Calculated properties

| formula | symmetry | case | functional | remark | result | experiment |
|---|---|---|---|---|---|---|
| Mo3MnAl2C2 | P3m1 | - | DFT-PBEsol | - | net magnetic moment 0.21 μB/atom | - |
| ScAl3N4 | R3m | -0.75% biaxial strain in the (11-20) plane | DFT-HSE06 | - | lattice constant c 31.21 Å; density 3.357 g/cm³; mean distance to the nearest neighbour 1.901 Å; shortest distance from Sc to its first shell of neighbours 2.003 Å; longest distance from Sc to its first shell of neighbours 2.126 Å; strain normal to the (11-20) plane 0.477 % | - |
| PNO | Cc | - | DFT-HSE06 | - | lattice constant a 6.619 Å; lattice constant b 6.626 Å; lattice constant c 4.635 Å; density 2.642 g/cm³; mean distance to the nearest neighbour 1.563 Å; β of the conventional cell 131.0 ° | - |
| SrIn2O4 | Ama2 | +0.75% isotropic strain within the (001) plane | r2SCAN-L | - | mean electron effective mass 0.32 m_e | - |
| NbRuMo4 | Cmmm | - | MS-B86bl | - | volume 15.6 Å³/atom | - |
| Pd4Ge | P4/nbm | at the lattice parameters of Au4Ge | DFT-r2SCAN | - | theoretical band gap 0.00 eV | - |
| InGa2Al2P5 | C2221 | - | TM | - | mean electron effective mass 0.35 m_e | - |
| CsKO2 | C2/c | - | DFT-HSE06 | - | formation energy -1.01 eV/atom | - |
| RhCuAl3 | I4mm | - | BEEF-vdW | - | formation energy -0.49 eV/atom | - |
| Pt2Ge3Se5 | R-3m | - | optB88-vdW | - | theoretical band gap 0.00 eV | - |
| rock-salt NaF | Fm-3m | - | DFT-PBEsol | - | lattice constant a 4.628 Å; density 2.813 g/cm³; mean distance to the nearest neighbour 2.314 Å; shortest distance from F to its first shell of neighbours 2.314 Å; longest distance from F to its first shell of neighbours 2.314 Å | a = 4.634 Å (villiaumite, rock salt, 298 K, X-ray diffraction), density = 2.8 g/cm³ (villiaumite, from specific gravity) |
| C8H20AsLiO4 | C2/c | - | rVV10 | doubtful: two programs disagree under rVV10 | volume 8.9 Å³/atom | - |
| ordered Mg0.25Cd0.75Te | Pm-3m | - | rMS-RPBEl | - | volume 27.9 Å³/atom | - |
| Mg3Hg2S5 | I-4m2 | - | DFT-HSE06 | doubtful: it includes the strain energy of another functional's geometry | formation energy -1.01 eV/atom | - |
| TiTaRe3 | Fmm2 | -3.6% isotropic strain within the (001) plane | mBEEF | - | density of states within about 0.2 eV of the Fermi level 0.589 states/eV per atom | - |
| Co4MgIn3 | P4/mmm | - | PET-OMat-S (machine-learned potential) | - | bulk modulus 113 GPa | - |